Sr₃O₂ (P-1); r2SCAN; E_form: -2.3 eV/atom